crystal; space group; system; method; remark; result
gaseous SiMeCl3; -; name: trichloro(methyl)silane; r²SCAN-D4//ωB97X-D3(BJ); this method's mean absolute error is over its lab check's limit; adiabatic electron affinity 0.43 eV
bare (110) face of molybdenum; -; "reaction MoO2(acac)2 → MoO(acac)2* + O* (MoO2(acac)2 = bis(acetylacetonato)dioxomolybdenum) at a full inhibitor layer of acetylacetone (enol) (bound by Hacac → C5H7O2* + ½ H2; 3.3 per nm²), 1.54 nm² cell"; r²SCAN+rVV10; "not checked against measurements; from a constrained structure, not a true saddle; the inhibitors move aside, over an unknown barrier; the top may be a constrained point on the way into the layer"; "transition-state energy (relative to the separated reactants) 0.25 eV; shift of the transition-state energy by the inhibitor (inhibited less uninhibited surface, each at its best site) 6.60 eV"
clean TiN(100) surface; -; reaction RuO4 → RuO2* + O* + O* (in which further bonds part too), 1.16 nm² cell; RPBE//r²SCAN+rVV10; "r2SCAN+rVV10 missed its lab check on barriers; a higher saddle may lie on the way; other bonds change too; the adsorbed molecule has a nearly broken bond"; activation barrier (from the adsorbed state) 1.77 eV
bare Ru(0001); -; reaction MoCp2H2 → MoH(C5H5)2* + H* (MoCp2H2 = bis(cyclopentadienyl)dihydridomolybdenum), 1.01 nm² cell, gas at 10 Pa; transition-state theory on optB88-vdW//r²SCAN+rVV10; "r2SCAN+rVV10 missed its lab check on sticking probabilities; a higher saddle may lie on the way; a lower path may exist; a structure isn't fully relaxed; crowded by its periodic images; the adsorbed molecule has a nearly broken bond; with estimated vibrations"; log10 of the rate constant of the reaction from the adsorbed state in s⁻¹ (250 °C) -1.4
reaction of CuCl with H₂O₂ to form Cu(OOH) and HCl in the gas phase; -; -; collision-limit rate theory on ωB97M-V//ωB97X-D3(BJ); "this method missed its lab check on rates; no saddle was found, and the real rate may be far lower"; "log10 of an upper bound on the rate constant in cm³ molecule⁻¹ s⁻¹ (100 °C, high-pressure limit) -25.3; log10 of an upper bound on the rate constant in cm³ molecule⁻¹ s⁻¹ (200 °C, high-pressure limit) -21.8; log10 of an upper bound on the rate constant in cm³ molecule⁻¹ s⁻¹ (300 °C, high-pressure limit) -19.5; log10 of an upper bound on the rate constant in cm³ molecule⁻¹ s⁻¹ (400 °C, high-pressure limit) -17.9"
hydroxylated monoclinic HfO₂ (-111) facet with 2.3 terminal OH and 2.3 μ-OH groups per nm²; -; O atom (bonded to C, and to Hf of the surface) of intact adsorbed benzaldehyde, coverage 0.76 per nm²; r²SCAN on r²SCAN+rVV10 geometries; -; "Bader charge of O (ground state) -1.20 e; Bader charge of O (with the core hole, counting its charge) -0.73 e; adsorbate's gain of Bader electrons with the core hole (which overstates the charge transfer) 0.15"
indium(III) nitride; P6₃mc; IDB* inversion domain boundary on (11-20), repeated every 30 Å; HSE06 on r²SCAN geometries; not checked against measurements; theoretical band gap without the fault 0.676 eV
zinc-blende SiGe; -; Ni replacing Si, an ordered alloy, net spin 1 μB at charge +1 and 2 μB at charge 0; HISS; "the same atoms are lower as another defect; the spin is unsure; this method missed its lab check"; "transition level above valence band (+1/0) 0.07 eV; transition level below conduction band (+1/0) 1.28 eV"
wurtzite GaN with 8.33% Dy on the cation sublattice; -; stress-free, one quasi-random Ga44Dy4N48 cell, single domain; r2SCAN; the same calculation in r2SCAN+rVV10 missed its lab check; "piezoelectric constant d33 4.3 pm/V; piezoelectric constant d31 -2.0 pm/V; piezoelectric constant d15 -3.3 pm/V; piezoelectric constant d33,f of a clamped film (along c) 3.01 pm/V"
iridium; Fm-3m; migration of the B interstitial; RPBE + harmonic transition-state theory on rescaled r²SCAN geometries and vibrations; the same calculation in r2SCAN missed its lab check on diffusivities; "log10 of the diffusivity in m²/s (100 °C) -36.0; log10 of the diffusivity in m²/s (400 °C) -22.6; log10 of the diffusivity in m²/s (800 °C) -16.4; activation energy of diffusion (Arrhenius slope at 400 °C) 2.22 eV; log10 of the diffusion prefactor D0 in m²/s (400 °C) -6.0"
removal of one hydrogen atom from an isolated GeHI molecule to leave GeI; -; -; r²SCAN-D4//ωB97X-D3(BJ); not checked against measurements; bond dissociation energy at 0 K 2.67 eV
amorphous Al₂O₃ with 7.2 OH per 100 Å² of surface; -; full inhibitor layer of dichlorodimethylsilane (bound by SiMe2Cl2 + H* → SiC2H6Cl* + HCl), 1.11 nm² cell, 3.6 molecules per nm²; r²SCAN+rVV10; "one patch of a glass that a learned potential made; the slab has a lower form"; "diameter of the widest opening once the most weakly held molecule is removed 3.9 Å; fraction of the surface covered by the molecules' van der Waals spheres 0.96; diameter of the widest opening 0.9 Å; mean height of the molecules' top atoms above the surface 3.6 Å"
F interstitial in a Ti₃AlC(001)/monoclinic HfO₂(001)/Ti₃AlC(001) stack; -; 2.0 Å from the electrode's outer plane at interface 1, 7.5×10¹³ per cm²; HSE06; "one site in one model; includes a false magnetism of the electrode; only its sign was checked against measurements"; shift of the electron barrier (positive if the effective work function rises) 0.02 eV
interstitial molecular O₂ in amorphous indium zinc oxide (In:Zn = 1:5); -; at a site beside a void where it rests at charge 0 as a triplet O2 molecule, with O bonded to Zn at 2.27 Å, and O bonded to Zn at 2.34 Å, Zn at 2.50 Å; r2SCAN; "a learned potential made the glass; not checked against measurements, and a related check on crystals missed; one site in one model; in a larger cell the conduction band may take its electrons"; "transition level below conduction band (0/-2) 0.43 eV; transition level below conduction band (-1/-2) 0.02 eV"
parallel-stacked bilayer WS₂ in AbA BcB registry; -; at -1% biaxial strain, sites lettered from the bottom, anions in capitals; optB86b-vdW; not checked against measurements; "electrostatic potential step (vacuum above minus below) -53.8 mV; interlayer shear mode of rigid layers 16.9 cm-1; interlayer breathing mode of rigid layers 28.9 cm-1; splitting of the top two valence bands at K 60 meV; mean electrostatic potential at the upper layer's atoms minus the lower's -52.4 mV"
amorphous In-Ga-Zn oxide (In:Ga:Zn = 5:1:6); -; "O atom (bonded to 3 In; to 4 In without the defect; 2.65 Å from the defect) at an O vacancy holding one H (charge +1; as H on metal; the missing O was bonded to 1 In, 1 Ga and 1 Zn; nearest metals Ga at 1.8 Å, Zn at 2.0 Å, In at 2.5 Å, Zn at 3.3 Å and In at 3.8 Å)"; r2SCAN; "such values missed their lab check; a learned potential made the glass"; "quadrupole coupling C_Q of ¹⁷O 5.05 MHz; field-gradient asymmetry η 0.46"